DFT results

| Compound | Space group | Case | Functional | Remark | Valence band maximum below the vacuum level [eV] |
|---|---|---|---|---|---|
| InGaSeTe | #156 | atomically thin sheet, 3 layers | PBE+D3 | doubtful | 4.7 |